Computed values

optB88-vdW gives a neutral S vacancy in 2H-WS2 (P63/mmc) (24-atom cell, S-rich) an E_f of 3.52 eV.
DFT-r2SCAN gives a neutral F-site vacancy (V_{F}) in TiCoF6 (Fm-3m) (periodic cell with 32 atoms) (remark: not the ground state) an electronic density of states near the Fermi level (within about 0.4 eV) of 0.381 states/eV per atom, a near-EF spin polarization of -62.62 %, a net spin magnetic moment per cell of 11 μ_B and a highest spin moment of any atom of 2.544 μ_B.